Relaxed structures from a DFT study of In on Al's site near the interface of amorphous Al2O3 on amorphous InGaZnO4

They can include metastable forms and reference structures, such as a clean host or a free molecule. Learned potentials proposed many of the starting structures, and made any amorphous part.

A periodic cell (Al51Ga20In21O158Zn20, charge -1, net moment 1 μB), relaxed in r2SCAN:
270
Lattice="11 0 0 0 11 0 0 0 25.6374" pbc="T T T"
O 7.53 9.463 0.252
O 0.233 9.9 0.264
Ga 8.209 3.735 0.388
In 2.509 3.92 0.529
O 5.55 7.151 0.493
Zn 6.889 0.247 0.689
Zn 3.523 0.514 0.689
Ga 5.636 5.305 1.059
O 8.858 5.339 1.118
In 9.368 9.074 1.103
O 5.891 3.259 1.183
In 10.867 6.108 1.158
In 3.474 7.472 1.178
O 1.3 7.699 1.175
O 3.785 5.351 1.355
O 3.292 9.792 1.613
O 3.087 2.181 1.657
O 9.058 2.655 1.651
Zn 10.958 2.86 1.726
O 0.387 0.933 1.785
Zn 1.417 9.637 1.877
O 0.89 4.482 2.175
O 5.762 0.297 2.334
O 8.758 10.595 2.48
Ga 5.754 2.124 2.574
O 9.62 7.521 2.561
O 6.345 5.598 2.835
Zn 8.398 5.819 2.998
Ga 10.331 0.279 3.134
O 4.275 7.691 3.118
Ga 2.818 2.022 3.458
O 0.368 9.711 3.532
In 4.239 9.881 3.507
Zn 8.823 2.87 3.558
O 1.062 6.718 3.743
O 7.118 2.087 3.824
O 4.565 2.699 3.895
Zn 4.972 4.709 3.974
Ga 1.31 4.873 3.984
Ga 10.72 7.953 3.999
O 2.881 0.363 4.188
In 7.357 10.927 4.16
O 1.555 2.998 4.313
O 9.348 4.556 4.261
In 6.022 7.33 4.326
Zn 2.877 7.105 4.359
O 10.063 1.464 4.508
O 6.006 9.394 4.454
O 3.183 5.167 4.583
O 7.921 6.888 5.012
Zn 1.576 10.18 5.066
O 2.953 8.844 5.154
Ga 5.707 2.441 5.506
O 6.171 4.248 5.519
O 8.755 10.061 5.491
Zn 0.117 2.948 5.678
O 10.647 8.119 5.799
O 0.837 4.908 5.919
O 6.563 0.901 5.953
In 8.293 4.983 5.988
O 5.016 6.822 6.131
In 2.783 4.087 6.433
In 9.757 0.544 6.515
O 4.135 2.365 6.596
In 8.655 8.241 6.613
Zn 0.278 6.533 6.776
O 0.815 10.757 6.755
O 9.707 2.647 7.036
In 3.872 8.308 6.971
Zn 2.74 0.94 7.092
O 1.492 2.534 7.175
O 4.136 10.41 7.334
Zn 5.653 5.402 7.368
O 9.391 6.303 7.412
O 1.738 7.684 7.633
In 6.335 10.836 7.69
O 7.409 4.43 7.806
O 7.006 8.82 7.796
Ga 0.798 9.295 7.914
O 4.006 4.532 8.076
O 8.414 0.418 8.163
In 8.079 2.56 8.527
Ga 4.401 2.719 8.564
O 10.1 9.052 8.645
O 6.063 1.884 8.651
In 0.237 3.076 8.796
Zn 8.509 5.526 9.043
O 3.308 1.188 9.113
O 4.188 8.337 9.078
Ga 3.856 10.234 9.248
O 5.943 6.127 9.259
O 1.938 9.777 9.364
O 10.903 1.156 9.569
Zn 2.253 7.618 9.6
O 9.433 3.831 9.652
In 6.314 8.161 9.667
O 5.668 10.412 9.86
O 1.712 3.906 9.996
In 9.332 10.925 10.017
Zn 1.614 0.552 10.08
O 8.319 7.077 10.249
Ga 9.988 7.909 10.159
Ga 4.694 5.282 10.295
O 4.553 3.413 10.396
O 0.497 6.937 10.393
Zn 6.098 1.307 10.565
O 8.05 1.528 10.599
O 3.21 6.398 10.758
Ga 2.886 3.008 11.191
O 9.776 9.372 11.334
In 1.231 5.339 11.588
O 2.194 1.392 11.676
In 9.229 2.857 11.697
O 3.417 9.335 11.801
O 5.454 5.914 11.993
Zn 7.539 6.272 11.964
Ga 4.252 7.492 11.958
O 5.929 8.47 11.961
O 5.204 1.228 12.245
O 0.003 3.673 12.23
Zn 5.044 10.321 12.322
O 8.141 4.527 12.38
O 2.847 4.231 12.544
O 10.134 1.069 12.755
Ga 0.959 1.254 13.012
Ga 9.832 8.941 13.132
O 8.343 7.736 13.244
Ga 2.328 9.104 13.297
Zn 4.378 4.894 13.406
O 0.587 8.28 13.42
O 3.297 7.338 13.501
O 0.6 5.627 13.634
Ga 5.938 2.041 13.676
Ga 6.726 8.443 13.748
O 7.79 2.172 13.759
O 1.589 10.75 13.87
O 5.895 3.847 14.019
Al 0.122 3.986 14.011
Al 7.787 4.042 14.032
O 6.278 10.193 14.038
O 1.055 2.507 14.305
O 9.539 9.941 14.626
Al 0.686 6.992 14.652
In 9.323 1.067 14.767
O 9.496 3.771 14.781
O 7.513 5.568 15.013
O 3.17 9.232 15.083
O 5.77 7.607 15.21
Al 3.689 7.511 15.317
O 5.347 1.456 15.371
O 4.17 5.702 15.352
O 10.264 7.269 15.643
Al 2.015 10.457 15.599
Al 6.199 10.928 15.639
O 2.021 6.778 15.744
O 3.129 3.41 15.814
Al 5.876 5.683 15.802
Al 1.477 2.515 16.046
O 0.717 4.26 16.045
Al 8.686 6.514 16.001
Al 2.496 5.05 16.073
Al 9.877 9.009 16.129
O 7.842 0.276 16.2
O 2.335 1.003 16.281
O 8.211 8.258 16.329
O 0.55 9.69 16.327
O 10.617 1.858 16.448
Al 4.649 2.773 16.402
Al 9.911 3.574 16.588
O 5.815 4.103 16.767
O 5.54 9.761 16.768
Al 6.531 8.248 16.875
O 8.161 2.771 17.085
O 9.01 5.142 17.11
O 6.724 6.402 17.333
O 3.999 7.665 17.33
Al 7.398 4.275 17.526
Al 7.912 1.153 17.727
O 2.792 10.188 17.705
O 2.545 5.189 17.848
O 4.345 1.971 17.928
Al 4.244 9.318 17.889
O 1.591 2.57 18.035
Al 1.064 9.614 18.025
Al 2.699 1.075 18.126
Al 2.742 6.86 18.331
O 10.386 3.522 18.437
O 10.168 9.121 18.414
O 1.388 7.967 18.491
O 6.51 0.582 18.642
Al 10.913 1.776 18.554
Al 1.185 4.278 18.639
O 9.343 0.82 18.69
O 6.763 8.557 18.677
O 0.877 0.199 18.793
O 0.181 5.768 18.889
Al 7.269 6.896 19.022
Al 9.523 5.028 19.133
Al 10.72 7.475 19.146
O 7.722 4.483 19.24
O 8.982 6.828 19.215
Al 5.152 1.54 19.475
O 4.59 9.471 19.636
Al 9.496 10.316 19.596
Al 6.379 9.993 19.823
O 3.355 0.958 19.888
O 3.307 6.633 19.985
O 6.156 6.15 20.154
O 0.378 1.882 20.389
O 1.752 4.151 20.382
O 6.021 2.826 20.478
O 8.02 10.249 20.483
Al 6.577 4.507 20.649
Al 0.95 0.2 20.674
O 2.063 9.793 20.798
O 5.601 0.41 20.905
O 9.803 4.805 20.891
O 0.045 7.66 20.893
Al 3.75 10.52 20.912
Al 2.768 5.391 21.098
In 4.913 7.436 21.103
O 10.435 10.353 21.056
Al 1.127 2.935 21.52
O 6.332 8.853 21.496
Al 10.893 6.036 21.658
O 4.18 4.644 21.784
Al 1.605 8.247 21.774
Al 6.6 1.694 21.861
O 1.616 6.267 22.118
Al 7.672 9.734 22.141
O 3.389 8.328 22.209
O 8.293 2.346 22.289
O 7.333 4.836 22.273
Al 9.091 4.148 22.423
O 0.975 0.479 22.497
O 2.554 2.501 22.583
O 0.027 3.639 22.686
O 3.85 10.995 22.733
Al 4.05 3.381 22.949
Al 10.603 10.278 22.871
O 6.994 0.157 23.047
O 9.783 6.019 23.044
O 9.073 9.128 23.026
O 5.557 2.427 23.131
Al 2.425 0.86 23.316
O 5.155 6.649 23.269
O 0.726 8.876 23.3
Al 6.615 5.755 23.631
Al 5.324 10.882 23.734
Al 9.255 7.499 23.787
Al 4.083 7.966 23.753
Al 8.684 1.747 23.93
O 9.996 0.56 24.209
O 7.571 7.167 24.212
O 5.307 9.185 24.285
O 9.236 3.565 24.356
Al 0.036 3.848 24.406
O 4.005 3.481 24.722
O 2.767 7.965 24.858
O 2.109 0.488 24.968
Al 5.676 2.683 25.019
O 6.576 4.618 25.027
Al 0.988 8.382 25.049
O 5.148 0.843 25.228
O 7.452 1.944 25.211
O 0.935 5.118 25.188
Al 6.521 8.235 25.184
O 10.224 7.657 25.254
O 0.591 2.546 25.433
Al 0.419 0.721 25.552

A periodic cell (Al51Ga20In21O158Zn20), relaxed in r2SCAN:
270
Lattice="11 0 0 0 11 0 0 0 25.6374" pbc="T T T"
Ga 8.248 3.721 0.349
O 7.527 9.39 0.311
O 0.196 9.913 0.286
In 2.532 3.91 0.5
O 5.579 7.109 0.493
Zn 6.77 0.148 0.59
Zn 3.527 0.507 0.635
Ga 5.631 5.292 1.079
O 8.896 5.319 1.11
In 3.511 7.496 1.054
In 9.353 9.053 1.132
O 5.823 3.261 1.19
In 10.9 6.119 1.204
O 1.286 7.761 1.236
O 3.771 5.356 1.337
O 3.304 9.757 1.513
O 3.071 2.172 1.618
O 9.07 2.649 1.646
Zn 10.964 2.863 1.715
O 0.409 0.939 1.802
Zn 1.433 9.671 1.885
O 0.892 4.46 2.212
O 5.73 0.266 2.29
Ga 5.763 2.088 2.545
O 8.796 10.561 2.545
O 9.619 7.498 2.59
O 6.353 5.581 2.86
Zn 8.407 5.787 2.979
O 4.294 7.686 3.053
Ga 10.361 0.277 3.152
Ga 2.827 1.999 3.417
In 4.276 9.857 3.411
Zn 8.81 2.846 3.542
O 0.391 9.709 3.553
O 7.12 2.029 3.8
O 1.054 6.695 3.757
O 4.574 2.658 3.879
Zn 4.981 4.669 3.977
Ga 1.336 4.854 3.992
Ga 10.737 7.956 4.003
O 2.888 0.31 4.072
In 7.384 10.892 4.164
O 9.312 4.526 4.273
Zn 2.884 7.106 4.263
In 6.018 7.314 4.305
O 1.628 2.976 4.365
O 6.016 9.378 4.426
O 10.083 1.459 4.531
O 3.201 5.169 4.572
O 7.907 6.883 5.036
O 2.986 8.816 5.124
Zn 1.636 10.171 5.052
Ga 5.698 2.389 5.492
O 6.168 4.194 5.522
O 8.761 10.046 5.534
Zn 0.109 2.929 5.672
O 10.653 8.101 5.805
O 0.835 4.872 5.91
O 6.591 0.877 5.956
In 8.258 4.977 5.984
O 5.049 6.803 6.132
In 2.786 4.014 6.377
In 9.775 0.523 6.537
O 4.128 2.293 6.581
In 8.669 8.217 6.63
Zn 0.285 6.503 6.749
O 0.842 10.73 6.736
In 3.876 8.278 6.944
Zn 2.719 0.909 7.129
O 9.712 2.613 7.054
O 1.482 2.502 7.183
O 4.136 10.381 7.324
Zn 5.633 5.379 7.385
O 9.4 6.27 7.408
O 1.751 7.653 7.611
In 6.345 10.805 7.681
O 7.403 4.42 7.811
O 7.015 8.79 7.804
Ga 0.808 9.26 7.885
O 3.986 4.486 8.019
O 8.42 0.394 8.18
In 8.074 2.544 8.521
Ga 4.402 2.7 8.546
O 6.064 1.862 8.637
O 10.106 9.016 8.595
In 0.24 3.041 8.807
Zn 8.521 5.5 9.044
O 3.321 1.158 9.128
O 4.187 8.306 9.058
Ga 3.863 10.2 9.233
O 5.918 6.094 9.281
O 1.941 9.744 9.344
O 10.939 1.095 9.515
Zn 2.257 7.584 9.581
O 9.432 3.801 9.651
In 6.298 8.13 9.663
O 5.683 10.377 9.829
O 1.712 3.868 10.004
In 9.344 10.939 10.033
Zn 1.631 0.501 10.109
Ga 9.991 7.884 10.111
O 8.315 7.065 10.226
O 4.556 3.4 10.373
Ga 4.702 5.265 10.366
O 0.49 6.903 10.361
Zn 6.095 1.272 10.541
O 8.049 1.52 10.599
O 3.206 6.396 10.776
Ga 2.903 2.974 11.188
O 9.782 9.353 11.281
In 1.244 5.313 11.579
O 2.19 1.371 11.693
In 9.193 2.86 11.725
O 3.411 9.354 11.811
O 5.446 5.917 12.032
Zn 7.538 6.293 11.972
Ga 4.24 7.497 11.98
O 5.921 8.466 11.959
O 5.218 1.218 12.223
O 10.962 3.7 12.236
O 8.123 4.548 12.387
Zn 5.037 10.317 12.354
O 2.882 4.215 12.519
O 10.143 1.064 12.728
Ga 0.962 1.244 13.038
Ga 9.839 8.929 13.077
O 8.334 7.759 13.212
Ga 2.333 9.133 13.322
O 0.594 8.278 13.386
Zn 4.372 4.884 13.459
O 3.295 7.368 13.525
O 0.681 5.603 13.635
Ga 5.966 2.028 13.651
O 7.82 2.194 13.724
Ga 6.721 8.446 13.764
O 1.56 10.748 13.928
O 5.894 3.824 14.03
Al 0.095 4 14.015
Al 7.768 4.075 14.048
O 6.277 10.2 14.045
O 1.02 2.522 14.312
Al 0.719 6.988 14.619
O 9.548 9.953 14.555
In 9.336 1.083 14.757
O 9.476 3.811 14.81
O 7.5 5.612 15.015
O 3.174 9.256 15.105
O 5.794 7.646 15.246
O 5.364 1.463 15.342
Al 3.697 7.539 15.346
O 4.186 5.734 15.364
O 10.253 7.25 15.544
Al 2.009 10.45 15.671
Al 6.207 10.938 15.652
O 3.131 3.438 15.788
O 2.02 6.805 15.758
Al 5.889 5.763 15.856
Al 1.469 2.545 16.047
Al 8.694 6.518 16.016
Al 9.899 8.985 15.997
O 0.713 4.277 16.084
Al 2.501 5.076 16.081
O 7.86 0.31 16.182
O 2.316 1.03 16.278
Al 4.683 2.821 16.344
O 8.271 8.283 16.368
O 0.512 9.671 16.39
O 10.589 1.881 16.459
Al 9.883 3.601 16.628
O 5.826 4.157 16.773
O 5.576 9.774 16.81
Al 6.601 8.284 16.966
O 8.987 5.17 17.144
O 8.14 2.797 17.183
O 4.008 7.687 17.343
O 6.741 6.462 17.378
Al 7.381 4.316 17.598
Al 7.951 1.143 17.74
O 2.78 10.201 17.679
O 4.399 1.986 17.853
O 2.56 5.203 17.854
Al 4.242 9.343 17.896
O 1.588 2.596 18.031
Al 2.724 1.12 18.1
Al 1.04 9.6 18.101
Al 2.786 6.864 18.365
O 10.359 3.529 18.464
O 6.553 0.546 18.639
Al 10.912 1.787 18.553
Al 1.15 4.307 18.587
O 1.477 7.992 18.64
O 9.376 0.772 18.704
O 10.287 9.075 18.657
O 0.915 0.232 18.821
O 0.157 5.777 18.822
O 6.852 8.568 18.755
Al 7.316 6.85 19.141
Al 9.52 5.062 19.233
O 7.634 4.703 19.294
Al 10.814 7.427 19.343
Al 5.228 1.58 19.4
O 9.041 6.867 19.426
O 4.601 9.515 19.651
Al 9.518 10.297 19.673
O 3.427 1.071 19.827
Al 6.435 10.013 19.851
O 3.4 6.574 19.982
O 6.115 6.294 20.294
O 0.349 1.923 20.403
O 6.173 2.805 20.366
O 1.715 4.201 20.36
O 8.058 10.323 20.583
Al 0.939 0.273 20.693
Al 6.311 4.573 20.728
O 2.159 9.975 20.84
O 5.622 0.455 20.895
Al 3.847 10.707 20.884
O 9.862 4.74 20.955
Al 2.984 5.23 20.974
O 0.435 7.321 21.094
In 4.85 7.638 21.145
O 10.537 10.241 21.105
Al 1.175 2.939 21.519
O 4.458 4.402 21.465
O 6.314 8.962 21.53
Al 6.663 1.732 21.798
Al 1.554 8.574 21.77
Al 0.184 5.67 21.921
O 3.179 8.127 22.245
Al 7.666 9.766 22.225
O 8.332 2.381 22.252
O 7.256 4.845 22.292
Al 8.961 4.189 22.414
O 0.925 0.597 22.516
O 2.638 2.485 22.494
O 2.124 5.716 22.483
O 3.864 0.034 22.703
O 0.256 3.841 22.704
Al 4.131 3.352 22.863
Al 10.569 10.337 22.94
O 7.079 0.261 23.07
O 5.632 2.452 23.093
O 9.853 5.974 23.11
O 9.075 9.114 23.056
Al 2.431 0.871 23.301
O 4.911 6.343 23.272
O 0.736 9 23.349
Al 3.226 6.827 23.415
Al 6.506 5.727 23.652
Al 5.334 10.888 23.713
Al 9.21 7.451 23.783
Al 8.591 1.687 23.887
O 7.484 7.153 24.117
O 9.953 0.564 24.223
O 9.25 3.549 24.29
O 5.42 9.294 24.294
Al 0.023 3.869 24.423
O 4.019 3.537 24.632
O 2.545 7.589 24.797
O 2.088 0.489 24.947
Al 5.691 2.723 25.004
O 6.594 4.595 25.05
Al 6.451 8.242 25.133
Al 0.919 8.374 25.084
O 5.128 0.913 25.186
O 7.446 1.974 25.227
O 0.928 5.109 25.249
O 10.194 7.645 25.256
O 0.575 2.543 25.42
Al 0.405 0.726 25.559

A periodic cell (Al51Ga20In21O158Zn20), relaxed in r2SCAN:
270
Lattice="11 0 0 0 11 0 0 0 25.6374" pbc="T T T"
O 7.527 9.457 0.274
O 0.228 9.897 0.281
Ga 8.213 3.724 0.392
In 2.515 3.918 0.529
O 5.557 7.152 0.51
Zn 6.867 0.239 0.671
Zn 3.516 0.514 0.68
Ga 5.642 5.306 1.062
O 8.866 5.326 1.133
In 9.369 9.069 1.108
O 5.903 3.259 1.195
In 10.869 6.104 1.152
In 3.481 7.469 1.179
O 1.304 7.695 1.186
O 3.791 5.346 1.374
O 3.299 9.795 1.622
O 3.09 2.178 1.659
O 9.059 2.645 1.665
Zn 10.959 2.859 1.72
O 0.395 0.934 1.795
Zn 1.425 9.635 1.877
O 0.883 4.479 2.191
O 5.777 0.29 2.348
O 8.777 10.573 2.517
Ga 5.771 2.116 2.578
O 9.624 7.515 2.571
O 6.352 5.604 2.85
Zn 8.406 5.809 2.999
Ga 10.348 0.277 3.145
O 4.288 7.693 3.122
Ga 2.831 2.016 3.457
O 0.383 9.707 3.54
In 4.257 9.882 3.503
Zn 8.83 2.863 3.565
O 7.127 2.078 3.84
O 1.073 6.716 3.762
O 4.579 2.692 3.897
Zn 4.978 4.701 3.97
Ga 1.324 4.871 3.987
Ga 10.731 7.952 3.998
O 2.899 0.361 4.196
In 7.373 10.921 4.173
O 1.586 2.997 4.335
O 9.335 4.549 4.28
In 6.029 7.329 4.326
Zn 2.89 7.105 4.358
O 10.077 1.454 4.528
O 6.016 9.393 4.466
O 3.194 5.167 4.586
O 7.92 6.894 5.032
Zn 1.594 10.176 5.062
O 2.967 8.841 5.157
Ga 5.719 2.431 5.506
O 6.174 4.242 5.525
O 8.758 10.063 5.527
Zn 0.121 2.936 5.678
O 10.648 8.111 5.798
O 0.84 4.894 5.921
O 6.59 0.902 5.971
In 8.281 4.989 5.995
O 5.025 6.819 6.131
In 2.787 4.054 6.41
In 9.768 0.537 6.546
O 4.145 2.342 6.591
In 8.672 8.238 6.636
O 0.821 10.743 6.747
Zn 0.286 6.525 6.764
O 9.716 2.632 7.047
In 3.883 8.304 6.969
Zn 2.752 0.927 7.096
O 1.496 2.514 7.176
O 4.149 10.401 7.33
Zn 5.645 5.393 7.372
O 9.399 6.292 7.413
O 1.747 7.677 7.621
In 6.352 10.827 7.697
O 7.414 4.426 7.811
O 7.014 8.806 7.803
Ga 0.804 9.283 7.906
O 3.998 4.517 8.049
O 8.426 0.407 8.193
In 8.082 2.556 8.534
Ga 4.406 2.716 8.56
O 10.104 9.034 8.617
O 6.07 1.884 8.653
In 0.245 3.062 8.8
Zn 8.518 5.517 9.05
O 3.324 1.173 9.111
O 4.194 8.33 9.072
Ga 3.87 10.224 9.246
O 5.933 6.118 9.257
O 1.946 9.765 9.351
O 10.93 1.117 9.506
O 9.442 3.821 9.65
Zn 2.254 7.609 9.591
In 6.311 8.149 9.671
O 5.691 10.401 9.835
O 1.708 3.91 9.988
Zn 1.633 0.536 10.08
Ga 9.985 7.91 10.142
In 9.348 10.958 10.063
O 8.316 7.079 10.234
Ga 4.697 5.282 10.318
O 4.545 3.416 10.385
O 0.489 6.933 10.372
Zn 6.096 1.295 10.563
O 8.05 1.543 10.603
O 3.208 6.402 10.755
Ga 2.881 3.015 11.189
O 9.765 9.37 11.317
In 1.222 5.343 11.586
O 2.188 1.399 11.664
In 9.216 2.87 11.722
O 3.418 9.347 11.791
O 5.93 8.473 11.947
O 5.451 5.922 11.997
Zn 7.539 6.292 11.974
Ga 4.25 7.499 11.957
O 5.205 1.227 12.236
O 0.002 3.673 12.229
O 8.137 4.547 12.373
Zn 5.027 10.325 12.358
O 2.848 4.243 12.532
O 10.131 1.053 12.716
Ga 0.953 1.254 13.004
Ga 9.832 8.952 13.128
O 8.339 7.754 13.226
Ga 2.325 9.11 13.293
Zn 4.37 4.9 13.422
O 0.581 8.285 13.401
O 3.292 7.348 13.493
O 0.587 5.637 13.618
Ga 5.942 2.046 13.666
O 7.798 2.181 13.727
Ga 6.725 8.45 13.753
O 1.587 10.754 13.862
O 5.897 3.85 14.003
Al 0.123 3.995 14.019
Al 7.781 4.058 14.028
O 6.268 10.2 14.033
O 1.046 2.504 14.294
Al 0.677 7 14.643
O 9.538 9.952 14.618
In 9.322 1.076 14.76
O 9.487 3.774 14.771
O 7.508 5.586 15.002
O 3.172 9.242 15.071
O 5.767 7.62 15.205
O 4.171 5.712 15.345
Al 3.684 7.52 15.316
O 5.347 1.466 15.358
O 10.257 7.278 15.633
Al 2.017 10.464 15.596
Al 6.192 10.937 15.639
O 2.016 6.784 15.728
O 3.126 3.42 15.801
Al 5.876 5.7 15.807
Al 1.474 2.52 16.037
O 0.711 4.266 16.015
Al 8.68 6.524 16.003
Al 2.49 5.058 16.068
Al 9.876 9.019 16.129
O 7.837 0.286 16.189
O 2.338 1.012 16.272
O 8.206 8.271 16.318
O 0.551 9.696 16.318
O 10.613 1.864 16.434
Al 4.646 2.783 16.395
Al 9.903 3.577 16.583
O 5.816 4.113 16.757
O 5.535 9.769 16.766
Al 6.532 8.262 16.877
O 8.159 2.773 17.078
O 9.004 5.145 17.103
O 6.725 6.417 17.329
O 3.992 7.671 17.324
Al 7.396 4.275 17.526
Al 7.911 1.156 17.723
O 2.79 10.195 17.693
O 2.535 5.196 17.84
O 4.346 1.981 17.92
Al 4.239 9.323 17.888
O 1.587 2.577 18.025
Al 1.062 9.619 18.018
Al 2.7 1.083 18.12
Al 2.74 6.864 18.333
O 10.386 3.527 18.429
O 10.166 9.126 18.404
O 1.387 7.974 18.49
O 6.509 0.588 18.64
Al 10.912 1.781 18.555
Al 1.186 4.281 18.646
O 9.343 0.824 18.684
O 6.765 8.567 18.677
O 0.877 0.202 18.789
O 0.182 5.772 18.895
Al 7.269 6.906 19.022
Al 9.522 5.032 19.133
Al 10.719 7.48 19.145
O 7.721 4.487 19.238
O 8.983 6.832 19.209
Al 5.151 1.549 19.471
O 4.588 9.476 19.634
Al 9.494 10.319 19.591
Al 6.377 10.002 19.822
O 3.357 0.965 19.881
O 3.309 6.633 19.985
O 6.162 6.158 20.159
O 0.379 1.886 20.387
O 1.756 4.151 20.385
O 6.019 2.834 20.48
O 8.019 10.252 20.483
Al 0.947 0.202 20.672
Al 6.58 4.514 20.651
O 2.065 9.8 20.803
O 5.601 0.418 20.906
O 9.801 4.808 20.892
O 0.041 7.668 20.893
Al 3.75 10.53 20.907
Al 2.767 5.395 21.104
In 4.912 7.442 21.104
O 10.434 10.353 21.052
Al 1.127 2.936 21.523
O 6.324 8.863 21.503
Al 10.889 6.043 21.654
O 4.178 4.652 21.797
Al 1.604 8.25 21.774
Al 6.599 1.702 21.86
O 1.61 6.27 22.118
Al 7.671 9.738 22.14
O 3.385 8.322 22.213
O 8.293 2.349 22.293
O 7.335 4.837 22.278
Al 9.093 4.146 22.423
O 0.968 0.483 22.498
O 2.552 2.502 22.593
O 0.022 3.633 22.689
O 3.849 10.996 22.734
Al 10.601 10.278 22.867
Al 4.049 3.383 22.953
O 9.788 6.019 23.05
O 9.071 9.13 23.03
O 6.999 0.162 23.053
O 5.556 2.428 23.137
Al 2.421 0.857 23.314
O 5.161 6.656 23.286
O 0.724 8.878 23.306
Al 6.619 5.756 23.635
Al 5.324 10.885 23.729
Al 9.258 7.5 23.788
Al 4.083 7.971 23.755
Al 8.679 1.739 23.93
O 9.995 0.557 24.22
O 7.577 7.165 24.225
O 5.307 9.19 24.296
O 9.238 3.559 24.369
Al 0.037 3.842 24.407
O 4.01 3.483 24.731
O 2.77 7.969 24.868
O 2.103 0.477 24.968
Al 5.679 2.686 25.021
O 6.578 4.62 25.037
Al 0.99 8.384 25.051
O 5.148 0.842 25.233
O 7.452 1.942 25.22
O 0.94 5.11 25.197
Al 6.52 8.232 25.187
O 10.225 7.655 25.263
O 0.597 2.543 25.44
Al 0.415 0.718 25.553
